Calculated properties

r2SCAN+rVV10 run on C20H20F6O4PS8 (space group P-1, #2) finished: 450 nm reflectance = 16 %, 550 nm reflectance = 11 %, 633 nm reflectance = 8 %, 650 nm reflectance = 7 %
r2SCAN run on Na2Hf2ZrS6 (space group C2/m) finished: 450 nm reflectance = 29 %, 550 nm reflectance = 15 %, 633 nm reflectance = 10 %, 650 nm reflectance = 9 %
r2SCAN+rVV10 run on Hg3Ga2I2 (space group P2/m) finished: 450 nm reflectance = 32 %, 550 nm reflectance = 34 %, 633 nm reflectance = 42 %, 650 nm reflectance = 43 %
r2SCAN run on Y5IrAu2 (space group Pbam) finished: 450 nm reflectance = 38 %, 550 nm reflectance = 47 %, 633 nm reflectance = 53 %, 650 nm reflectance = 52 %
r2SCAN run on CuGaNb (space group Amm2, #38) finished: 450 nm reflectance = 46 %, 550 nm reflectance = 55 %, 633 nm reflectance = 58 %, 650 nm reflectance = 59 %
r2SCAN run on Ca2Cu4Ge3Mg (space group P-4m2, #115) finished: 450 nm reflectance = 43 %, 550 nm reflectance = 47 %, 633 nm reflectance = 61 %, 650 nm reflectance = 61 %
r2SCAN run on AgAuBi (space group F-43m) finished: 450 nm reflectance = 65 %, 550 nm reflectance = 53 %, 633 nm reflectance = 38 %, 650 nm reflectance = 35 %
r2SCAN run on Pd5Sr2Zn4 (space group Fmmm, #69) finished: 450 nm reflectance = 52 %, 550 nm reflectance = 58 %, 633 nm reflectance = 58 %, 650 nm reflectance = 59 %
r2SCAN run on Sc2MgP2 (space group P4/mbm) finished: 450 nm reflectance = 44 %, 550 nm reflectance = 46 %, 633 nm reflectance = 51 %, 650 nm reflectance = 51 %
r2SCAN run on AlBa2Mg6Zn (space group R-3m, #166) finished: 450 nm reflectance = 67 %, 550 nm reflectance = 66 %, 633 nm reflectance = 67 %, 650 nm reflectance = 66 %
r2SCAN run on CuPbSm (space group P63/mmc, #194) finished: 450 nm reflectance = 37 %, 550 nm reflectance = 45 %, 633 nm reflectance = 52 %, 650 nm reflectance = 55 %
r2SCAN run on SrLaIn (space group Pnma) finished: 450 nm reflectance = 50 %, 550 nm reflectance = 55 %, 633 nm reflectance = 57 %, 650 nm reflectance = 57 %
r2SCAN+rVV10 run on BaSnTe2F (space group P4/nmm) finished: 450 nm reflectance = 50 %, 550 nm reflectance = 43 %, 633 nm reflectance = 39 %, 650 nm reflectance = 40 %
r2SCAN run on Al4ErNi (space group Cmcm, #63) finished: 450 nm reflectance = 59 %, 550 nm reflectance = 58 %, 633 nm reflectance = 57 %, 650 nm reflectance = 57 %
r2SCAN run on CrGaRuV (space group F-43m, #216) finished: 450 nm reflectance = 53 %, 550 nm reflectance = 51 %, 633 nm reflectance = 51 %, 650 nm reflectance = 50 %
r2SCAN run on HfP2S2Zr (space group Imm2, #44) finished: 450 nm reflectance = 43 %, 550 nm reflectance = 37 %, 633 nm reflectance = 33 %, 650 nm reflectance = 32 %